SevenNet-0 (machine-learned potential) gives trigonal In₂CuNi₃ in #156 an isotropic shear modulus μ (Hill approximation) of 21.70 GPa, a Young's modulus E in the Hill approximation of 61.50 GPa, an elastic tensor component C11 of 129.5 GPa, an elastic tensor component C12 of 116.6 GPa, an elastic tensor component C13 of 110.8 GPa and an elastic tensor component C33 of 202.0 GPa.
r2SCAN meta-GGA predicts that hexagonal In₂CN₂O₂ in #194 has an elastic tensor component C33 of 232.2 GPa, an elastic tensor component C44 of 11.12 GPa, a ν_VRH of 0.437, a longitudinal wave velocity of the polycrystalline aggregate of 5.519 km s⁻¹, a transverse sound velocity v_t of the polycrystalline aggregate of 1.850 km s⁻¹ and a θ_D from elastic constants of 269.8 K.
DFT (PBEsol) gives VLuO₃ perovskite a mean atomic volume of 11 Å³ per atom.
PET-OMAD-S (machine-learned potential) gives trigonal MgCd₅Se₄Te₂ in #156 ([112̄0] axis strained uniaxially by +1.6%) a strain energy per atom of 0.883 meV per atom and a uniaxial stress (+ tensile, − compressive) of 0.595 GPa.
EAM (force field) predicts that PdPtTi2 in Pm (remark: doubtful) has a lowest optical phonon frequency at Γ (imaginary shown as negative) of 64.91 1/cm.
AM05 predicts that tetragonal Al₂SSe₂ in #109 has a reciprocal of the direction-averaged inverse hole effective mass of 0.521 m₀.
HSE06 hybrid DFT predicts that triclinic ZnLi₂Br₂I₂ in #1 ([010] axis strained uniaxially by +2%) has a mean atomic volume of 32 Å³ per atom.
rSCAN gives monoclinic NbLi₃S₂Se₂ in #9 (Cc-ordered, unlike-pair fraction 67%) (remark: doubtful: it includes the strain energy of another functional's geometry) an energy relative to the Cmm2 ordering of 0.984 meV per atom.
N12 gives SnGe2C3Si2 in P1 a mean atomic volume of 14 Å³ per atom.
TM predicts that trigonal Al₅CuIrTi in #156 has a DOS near E_F (about ±0.2 eV) of 0.423 states/eV per atom.
r2SCAN meta-GGA predicts that orthorhombic Sc₄P₂SbAsO₁₆ in #71 has a threshold energy for strong absorption (10 per micrometer) of 5.072 eV, a reflectivity at 589 nm of 12.68 %, an optical constant n at 589 nm of 2.106, a k at 589 nm of 0.004, an optical constant n at 193 nm of 2.351 and a k at 193 nm of 0.880.
optB88-vdW predicts that trigonal AlGaCu₂O₄ in #164 (+1.6% biaxial strain parallel to (0001)) (remark: doubtful) has a reciprocal of the direction-averaged inverse hole effective mass of 3.989 m₀.
r2SCAN meta-GGA gives cubic BiRuBa₂O₆ in #225 (remark: not the ground state) a formation enthalpy of -2.1 eV per atom.
r2SCAN meta-GGA predicts that monoclinic Ga₂As₂Se₃Te₃ in #10 ([010] axis strained uniaxially by -0.5%) has a cell parameter a of 6.749 Å, a unit-cell parameter b of 3.891 Å, a cell length c of 10.12 Å, a ρ of 5.814 g cm⁻³, an average nearest-neighbor distance of 2.666 Å and a shortest Te–X distance (X in the first shell) of 2.702 Å.
r²SCAN+rVV10 predicts that orthorhombic TaSn₂FeO₈ in #71 (remark: not the ground state) has a mean atomic volume of 12 Å³ per atom.
r²SCAN+D3(BJ) gives HfTi4S10 in P-3m1 (+3% biaxial strain in the (0001) plane) a mean atomic volume of 21 Å³ per atom.
r2SCAN meta-GGA gives Ta2MoPd9 in P4/mmm (+3.6% biaxial strain in the (001) plane) a magnetic moment per atom of 0.3 Bohr magnetons per atom.
HSE06 hybrid DFT gives rhombohedral CuSiBiS in #160 a threshold energy for strong absorption (10 per micrometer) of 2.138 eV, a reflectivity at 589 nm of 34.28 %, an optical constant n at 589 nm of 3.773, a k at 589 nm of 0.429, an optical constant n at 193 nm of 2.083 and a k at 193 nm of 1.840.
PET-OMat-S (machine-learned potential) gives cubic AlPtTcTi in #216 a mean atomic volume of 15 Å³ per atom.
r2SCAN meta-GGA gives Hf2ZrSn2Se10 in P-3m1 a calculated minimum direct energy gap of 1.295 eV.
DFT (PBEsol) gives Y2CoIr2Au in C2/m a formation enthalpy of -0.6 eV per atom.
DFT (PBEsol) predicts that tetragonal SnCs₂Cl₂At₂ in #139 has an electron band mass of 0.25 m₀.
HSE06 hybrid DFT gives CMn2 in C2/m (spins 90° spiral) a magnetic moment per atom of 0.0 Bohr magnetons per atom.
PBEsol+SOC predicts that hexagonal Co₂Ir₃Mo in #187 (in the unit cell of MoCu₃Co₂) has a magnetic moment per atom of 0.5 Bohr magnetons per atom.